Simulation summary

At the DFT (PBE) level, monoclinic VSiC2 [Pm] shows a volume of 11.1 Å³/atom.